Computed values

When polar orthorhombic (Pca21) HfO2 with N on 3.12% of the anion sites and compensating vacancies on 1.56% of the O sites ((111) film at 0% biaxial strain, Hf32O61N2 cell, uniform polarization reversal through the tetragonal structure) is calculated with r2SCAN+rVV10 (remark: this method missed its lab check; real films switch at far lower fields), the intrinsic coercive field from the path's steepest slope (forward) is 17.1 MV/cm and the intrinsic coercive field from the path's steepest slope (backward) is 14.1 MV/cm.
When wurtzite AlN co-doped with In (4.17% of cation sites) and Y (4.17% of cation sites) (zero external stress, single Al44In2Y2N48 SQS cell, concerted ferroelectric switching via layered hexagonal geometry) is calculated with r2SCAN (remark: the same calculation in r2SCAN+rVV10 missed its lab check; real films switch at far lower fields), the intrinsic coercive field from the path's steepest slope (forward) is 32.0 MV/cm and the intrinsic coercive field from the path's steepest slope (backward) is 31.0 MV/cm.
We ran LDA on HfO2:Sn (Pca2₁, Sn on 6.25% of cation sites) (biaxially strained (0%) (111) film, single Hf30Sn2O64 SQS, coherent polarization reversal, O-crossing path through Pbcm (cation planes traversed)) (remark: the same calculation in r2SCAN+rVV10 missed its lab check; real films switch at far lower fields) and found that its intrinsic coercive field from the path's steepest slope (forward) is 18.0 MV/cm and its intrinsic coercive field from the path's steepest slope (backward) is 18.6 MV/cm.
We ran r2SCAN on polar orthorhombic HfO2 (space group Pca2_1) with 6.25% of the cations replaced by Ba and 6.25% by W (zero stress, single Hf28Ba2W2O64 SQS cell, homogeneous polarization switching with polar and spacer layers interchanged) (remark: the same calculation in r2SCAN+rVV10 missed its lab check; another path to the same state is lower; real films switch at far lower fields) and found that its intrinsic coercive field from the path's steepest slope (forward) is 5.7 MV/cm and its intrinsic coercive field from the path's steepest slope (backward) is 7.6 MV/cm.
When wurtzite Al0.75Sc0.25N with Si on 6.25% of the cation sites and compensating vacancies on 2.08% of the cation sites ((0001) film at 0% biaxial strain, one quasi-random Al32Sc12Si3N48 cell, uniform polarization reversal through the layered hexagonal structure) is calculated with LDA (remark: the same calculation in r2SCAN+rVV10 missed its lab check; real films switch at far lower fields), the intrinsic coercive field from the path's steepest slope (forward) is 24.0 MV/cm and the intrinsic coercive field from the path's steepest slope (backward) is 24.6 MV/cm.
When polar orthorhombic (Pca21) Hf0.5Zr0.5O2 ((011) film at -2% biaxial strain, one quasi-random Hf16Zr16O64 cell, uniform polarization reversal with the polar and spacer layers swapping roles) is calculated with PBEsol (remark: the same calculation in r2SCAN+rVV10 missed its lab check; real films switch at far lower fields), the intrinsic coercive field from the path's steepest slope (forward) is 12.3 MV/cm and the intrinsic coercive field from the path's steepest slope (backward) is 12.3 MV/cm.
When Al,Gd-codoped polar orthorhombic (Pca2_1) HfO2 with Al on 6.25% and Gd on 6.25% of the cation sites and compensating vacancies on 3.12% of the O sites (zero stress, single Hf28Al2Gd2O62 SQS cell, homogeneous polarization switching with polar and spacer layers interchanged) is calculated with PBEsol (remark: the same calculation in r2SCAN+rVV10 missed its lab check; the polar phase is strongly distorted; real films switch at far lower fields), the intrinsic coercive field from the path's steepest slope (forward) is 6.7 MV/cm and the intrinsic coercive field from the path's steepest slope (backward) is 4.1 MV/cm.
When Pca2₁ Hf0.25Zr0.75O2 with 6.25% Ga on cation sites, compensated by vacancies on 1.56% of O sites (stress-free, one Zr23Hf7Ga2O63 SQS, homogeneous ferroelectric reversal, oxygen shifting across the cation planes via the Pbcm phase) is calculated with r2SCAN (remark: the same calculation in r2SCAN+rVV10 missed its lab check; real films switch at far lower fields), the intrinsic coercive field from the path's steepest slope (forward) is 16.2 MV/cm and the intrinsic coercive field from the path's steepest slope (backward) is 14.2 MV/cm.
When polar orthorhombic (Pca21) HfO2 with Gd on 6.25% of the cation sites and compensating vacancies on 1.56% of the O sites ((111) film at 0% biaxial strain, one quasi-random Hf30Gd2O63 cell, uniform polarization reversal with oxygen crossing the cation planes, through Pbcm) is calculated with r2SCAN (remark: the same calculation in r2SCAN+rVV10 missed its lab check; real films switch at far lower fields), the intrinsic coercive field from the path's steepest slope (forward) is 19.2 MV/cm and the intrinsic coercive field from the path's steepest slope (backward) is 18.9 MV/cm.
We ran r2SCAN on polar orthorhombic (Pca21) ZrO2 with Ca on 3.12% of the cation sites, compensating vacancies on 1.56% of the O sites and uncompensated vacancies on 3.12% of the O sites (stress-free, one quasi-random Zr31CaO61 cell, uniform polarization reversal through the tetragonal structure) (remark: the same calculation in r2SCAN+rVV10 missed its lab check; real films switch at far lower fields) and found that its intrinsic coercive field from the path's steepest slope (forward) is 6.9 MV/cm and its intrinsic coercive field from the path's steepest slope (backward) is 4.7 MV/cm.
When polar orthorhombic ZrO2 (space group Pca2_1) with 3.12% of the cations replaced by Si and 3.12% by Sn (σ = 0, Zr30SiSnO64 SQS (one configuration), homogeneous P reversal through P4_2/nmc) is calculated with r2SCAN (remark: the same calculation in r2SCAN+rVV10 missed its lab check; real films switch at far lower fields), the intrinsic coercive field from the path's steepest slope (forward) is 7.5 MV/cm and the intrinsic coercive field from the path's steepest slope (backward) is 5.1 MV/cm.
When wurtzite AlN co-doped with Sr (12.5% of cation sites) and Zr (12.5% of cation sites) (zero external stress, single Al36Sr6Zr6N48 SQS cell, concerted ferroelectric switching via layered hexagonal geometry) is calculated with r2SCAN+rVV10 (remark: this method missed its lab check; real films switch at far lower fields), the intrinsic coercive field from the path's steepest slope (forward) is 29.7 MV/cm and the intrinsic coercive field from the path's steepest slope (backward) is 33.5 MV/cm.
When polar orthorhombic (Pca21) Hf0.5Zr0.5O2 with La on 3.12% of the cation sites and H on 1.56% of the anion sites (zero stress, single Zr16Hf15LaO63H SQS cell, homogeneous polarization switching with polar and spacer layers interchanged) is calculated with r2SCAN+rVV10 (remark: this method missed its lab check; another path to the same state is lower; real films switch at far lower fields), the intrinsic coercive field from the path's steepest slope (forward) is 16.0 MV/cm and the intrinsic coercive field from the path's steepest slope (backward) is 14.0 MV/cm.
When polar orthorhombic (Pca21) Hf0.5Zr0.5O2 with Sr on 3.12% of the cation sites and Ta on 6.25% of the cation sites (stress-free, one quasi-random Zr15Hf14Ta2SrO64 cell, uniform polarization reversal through the tetragonal structure) is calculated with r2SCAN+rVV10 (remark: this method missed its lab check; real films switch at far lower fields), the intrinsic coercive field from the path's steepest slope (forward) is 12.6 MV/cm and the intrinsic coercive field from the path's steepest slope (backward) is 12.8 MV/cm.
When polar orthorhombic (Pca21) Hf0.5Zr0.5O2 with Al on 6.25% of the cation sites and F on 3.12% of the anion sites (stress-free, one Hf15Zr15Al2O62F2 SQS, homogeneous ferroelectric reversal, oxygen shifting across the cation planes via the Pbcm phase) is calculated with r2SCAN (remark: the same calculation in r2SCAN+rVV10 missed its lab check; real films switch at far lower fields), the intrinsic coercive field from the path's steepest slope (forward) is 15.6 MV/cm and the intrinsic coercive field from the path's steepest slope (backward) is 15.6 MV/cm.
When Pca2₁ Hf0.75Zr0.25O2 with 3.12% Ba on cation sites, compensated by vacancies on 1.56% of O sites (stress-free, one Hf23Zr8BaO63 SQS, homogeneous ferroelectric reversal, oxygen shifting across the cation planes via the Pbcm phase) is calculated with PBEsol (remark: the same calculation in r2SCAN+rVV10 missed its lab check; real films switch at far lower fields), the intrinsic coercive field from the path's steepest slope (forward) is 18.7 MV/cm and the intrinsic coercive field from the path's steepest slope (backward) is 17.6 MV/cm.
When Pca2₁ HfO2 with 6.25% Ca on cation sites, compensated by vacancies on 3.12% of O sites ((001) film, -2% biaxial strain, Hf30Ca2O62 SQS cell, homogeneous polarization switching via the tetragonal phase) is calculated with LDA (remark: the same calculation in r2SCAN+rVV10 missed its lab check; real films switch at far lower fields), the intrinsic coercive field from the path's steepest slope (forward) is 10.2 MV/cm and the intrinsic coercive field from the path's steepest slope (backward) is 2.7 MV/cm.
We ran LDA on Pca2₁ Hf0.5Zr0.5O2 with 3.12% Sr on cation sites, compensated by vacancies on 1.56% of O sites ((001)-oriented film at 0% epitaxial strain, biaxial, one Zr16Hf15SrO63 special quasirandom structure, uniform switching in which polar layers become spacers and vice versa) (remark: the same calculation in r2SCAN+rVV10 missed its lab check; real films switch at far lower fields) and found that its intrinsic coercive field from the path's steepest slope (forward) is 10.6 MV/cm and its intrinsic coercive field from the path's steepest slope (backward) is 9.6 MV/cm.
When polar orthorhombic (Pca21) HfO2 with Ti on 6.25% of the cation sites ((001) film at +2% biaxial strain, one quasi-random Hf30Ti2O64 cell, uniform polarization reversal with the polar and spacer layers swapping roles) is calculated with r2SCAN (remark: the same calculation in r2SCAN+rVV10 missed its lab check; probably an upper bound; real films switch at far lower fields), the intrinsic coercive field from the path's steepest slope (forward) is 32.1 MV/cm and the intrinsic coercive field from the path's steepest slope (backward) is 27.0 MV/cm.
When Pca2₁ ZrO2 with 3.12% Be on cation sites, compensated by vacancies on 1.56% of O sites (biaxially strained (+2%) (111) film, single Zr31BeO63 SQS, coherent polarization reversal, O-crossing path through Pbcm (cation planes traversed)) is calculated with LDA (remark: the same calculation in r2SCAN+rVV10 missed its lab check; real films switch at far lower fields), the intrinsic coercive field from the path's steepest slope (forward) is 16.6 MV/cm and the intrinsic coercive field from the path's steepest slope (backward) is 16.7 MV/cm.
We ran r2SCAN on polar orthorhombic ZrO2 (space group Pca2_1) with 3.12% of the cations replaced by Ba and 6.25% by Nb (stress-free, one Zr29Nb2BaO64 SQS, homogeneous ferroelectric reversal, oxygen shifting across the cation planes via the Pbcm phase) (remark: the same calculation in r2SCAN+rVV10 missed its lab check; real films switch at far lower fields) and found that its intrinsic coercive field from the path's steepest slope (forward) is 13.9 MV/cm and its intrinsic coercive field from the path's steepest slope (backward) is 15.0 MV/cm.
When Hf0.5Zr0.5O2:Ce (Pca2₁, Ce on 12.5% of cation sites) ((111)-oriented film at 0% epitaxial strain, biaxial, one Hf14Zr14Ce4O64 special quasirandom structure, uniform switching in which polar layers become spacers and vice versa) is calculated with PBEsol (remark: the same calculation in r2SCAN+rVV10 missed its lab check; real films switch at far lower fields), the intrinsic coercive field from the path's steepest slope (forward) is 10.0 MV/cm and the intrinsic coercive field from the path's steepest slope (backward) is 8.6 MV/cm.
We ran r2SCAN on polar orthorhombic (Pca21) HfO2 with S on 1.56% of the anion sites (stress-free, Hf32O63S cell, uniform polarization reversal with oxygen crossing the cation planes, through Pbcm) (remark: the same calculation in r2SCAN+rVV10 missed its lab check; real films switch at far lower fields) and found that its intrinsic coercive field from the path's steepest slope (forward) is 16.9 MV/cm and its intrinsic coercive field from the path's steepest slope (backward) is 16.9 MV/cm.
We ran PBEsol on polar o-phase ZrO2 (Pca21, No. 29) with S at an anion-site fraction of 6.25% (Pbcm-mediated uniform switching, O displaced through the metal planes, Zr32O60S4 supercell, no external stress) (remark: the same calculation in r2SCAN+rVV10 missed its lab check; real films switch at far lower fields) and found that its intrinsic coercive field from the path's steepest slope (forward) is 9.4 MV/cm and its intrinsic coercive field from the path's steepest slope (backward) is 9.4 MV/cm.
When wurtzite ZnS containing 16.7 at.% calcium relative to total cations (zero external stress, single Zn40Ca8S48 SQS cell, concerted ferroelectric switching via layered hexagonal geometry) is calculated with LDA (remark: the same calculation in r2SCAN+rVV10 missed its lab check; real films switch at far lower fields), the intrinsic coercive field from the path's steepest slope (forward) is 29.1 MV/cm and the intrinsic coercive field from the path's steepest slope (backward) is 31.0 MV/cm.
When wurtzite AlN co-doped with Ga (8.33% of cation sites) and Lu (8.33% of cation sites) (zero external stress, single Al40Ga4Lu4N48 SQS cell, concerted ferroelectric switching via layered hexagonal geometry) is calculated with r2SCAN+rVV10 (remark: this method missed its lab check; real films switch at far lower fields), the intrinsic coercive field from the path's steepest slope (forward) is 30.1 MV/cm and the intrinsic coercive field from the path's steepest slope (backward) is 30.6 MV/cm.
We ran r2SCAN on O-deficient orthorhombic Pca2_1 ZrO2 with uncompensated vacancies on 3.12% of the O sites (Zr32O62 supercell of a (001) film at 0% biaxial strain, uniform switching path through the tetragonal structure) (remark: the same calculation in r2SCAN+rVV10 missed its lab check; real films switch at far lower fields) and found that its intrinsic coercive field from the path's steepest slope (forward) is 10.6 MV/cm and its intrinsic coercive field from the path's steepest slope (backward) is 10.6 MV/cm.
We ran r2SCAN+rVV10 on wurtzite Al0.75Sc0.25N with C and O substituting for 4.17% and 4.17% of the anions, respectively (zero external stress, single Al36Sc12C2N44O2 SQS cell, concerted ferroelectric switching via layered hexagonal geometry) (remark: this method missed its lab check; real films switch at far lower fields) and found that its intrinsic coercive field from the path's steepest slope (forward) is 15.3 MV/cm and its intrinsic coercive field from the path's steepest slope (backward) is 15.6 MV/cm.
When wurtzite GaN with Mg on 16.7% of the cation sites and Zr on 16.7% of the cation sites ((0001) film at 0% biaxial strain, one quasi-random Ga32Mg8Zr8N48 cell, uniform polarization reversal through the layered hexagonal structure) is calculated with LDA (remark: the same calculation in r2SCAN+rVV10 missed its lab check; real films switch at far lower fields), the intrinsic coercive field from the path's steepest slope (forward) is 26.9 MV/cm and the intrinsic coercive field from the path's steepest slope (backward) is 27.0 MV/cm.
When polar orthorhombic (Pca21) Hf0.5Zr0.5O2 with Al on 6.25% of the cation sites and H on 3.12% of the anion sites (σ = 0, Hf15Zr15Al2O62H2 SQS (one configuration), homogeneous P reversal through P4_2/nmc) is calculated with r2SCAN (remark: the same calculation in r2SCAN+rVV10 missed its lab check; real films switch at far lower fields), the intrinsic coercive field from the path's steepest slope (forward) is 9.7 MV/cm and the intrinsic coercive field from the path's steepest slope (backward) is 6.4 MV/cm.
When wurtzite AlN co-doped with Zn (8.33% of cation sites) and Hf (8.33% of cation sites) ((0001)-oriented film at -3% epitaxial strain, biaxial, one Al40Zn4Hf4N48 special quasirandom structure, uniform switching through the hexagonal layered (h-BN-type) phase) is calculated with PBEsol (remark: the same calculation in r2SCAN+rVV10 missed its lab check; real films switch at far lower fields), the intrinsic coercive field from the path's steepest slope (forward) is 44.2 MV/cm and the intrinsic coercive field from the path's steepest slope (backward) is 43.5 MV/cm.
When polar orthorhombic (Pca21) HfO2 with Sr on 6.25% of the cation sites and Mo on 6.25% of the cation sites (stress-free, one quasi-random Hf28Sr2Mo2O64 cell, uniform polarization reversal with oxygen crossing the cation planes, through Pbcm) is calculated with r2SCAN (remark: the same calculation in r2SCAN+rVV10 missed its lab check; real films switch at far lower fields), the intrinsic coercive field from the path's steepest slope (forward) is 18.4 MV/cm and the intrinsic coercive field from the path's steepest slope (backward) is 16.9 MV/cm.